D03 LaMg3, (311) slab / DFT-PBE / WF: 3.17 eV
TaO(PO4) (space group C2/c) / DFT-HSE06 / theoretical direct gap Eg^dir: 5.26 eV
H|Ge3|H at +1% strain with 6×10¹² holes per cm² / our DFT code (LDA, rigid bands) / applied gate bias: -0.585 V / capacitance-equivalent thickness (CET): 1.79 nm
Tl2CaO4 (space group Fd-3m) / DFT-HSE06 / theoretical direct gap Eg^dir: 2.02 eV
LiBiCr2O8 (space group R3) / r2SCAN+rVV10 / E_form: -1.80 eV atom⁻¹
BaIn2Te4 (space group Cccm) / the study of doping limits (r2SCAN+rVV10, against HSE06's band edges) / p-type Fermi level limit above Ev: 0.33 eV / n-type doping limit below the conduction band minimum: -0.40 eV
CaPtAlSi2 (space group I4mm), (112) slab / DFT-r2SCAN / surface energy: 1.02 J/m2
LiTcO2F4 (space group P-421m) / r2SCAN+rVV10 / total magnetic moment per atom: 0.00 μ_B/atom
GaSb doped to 10^19.38 cm⁻³ with zinc, grown at 400 °C in 10^−1 bar of hydrogen with the anion chemical potential a fraction 1 of the way from the anion-poor to the anion-rich limit, and subsequently annealed at 400 °C / VASP (PBEsol with hybrid band edges) / common logarithm of the number of holes per cubic centimeter: 19.38 / acceptor energy level: 0.0107 eV / decimal logarithm of the compensation charge density in cm⁻³: 14.45 / supersaturation in energy terms: -0.327 eV
RbAs4O6Br (space group P6/mmm) / vdW-DF3-opt2 / total magnetic moment per atom: 0.00 μ_B/atom
SrLaNi2O6 (space group R32) / r2SCAN+U / E_form: -2.12 eV atom⁻¹
BaLaAl (space group Cmcm) / DFT-PBE / E_form: -0.18 eV atom⁻¹
NaBiGe2Cl14 (space group P-31c) / vdW-DF-cx / total magnetic moment per atom: 0.00 μ_B/atom
Ni5PtBe4 (space group P4/nmm) / DFT-PBE / calculated density: 8.87 g/cc / formation energy with respect to competing phases: 65 meV atom⁻¹ / cohesive energy of the solid: 4.80 eV atom⁻¹ / D(EF): 0.62 per eV per atom
LaPt3B (space group P4mm), (111) surface / PET-MAD, on a structure that it relaxed and DFT didn't / C adsorption energy from a machine-learned potential (structure relaxed with the same potential): 1.86 eV / adsorption energy E_ads of CH3 (structure optimized and energy computed with a machine-learning interatomic potential): 0.24 eV / adsorption energy difference E_ads(C) − E_ads(CH3) from MLIP relaxations: 1.61 eV
Gd2Fe2I (space group P-6m2), face: (0 0 1) / PET-OMat, on slabs that it relaxed and DFT didn't / area-weighted surface energy ⟨γ⟩ from the Wulff construction (MLIP-relaxed slabs, no DFT relaxation): 0.30 J/m2 / area fraction of the dominant facet family in the Wulff shape (slabs relaxed by MLIP only): 57 % / Wulff shape flatness (slabs relaxed with an MLIP only): 1.97 / elongation ratio of the Wulff construction (ML-potential-relaxed slabs, no DFT relaxation): 1 / sphericity Ψ of the Wulff construction from MLIP-relaxed slabs without DFT relaxation: 0.86 / {001} facet fraction in the Wulff construction (MLIP-relaxed slabs, no DFT relaxation): 43 %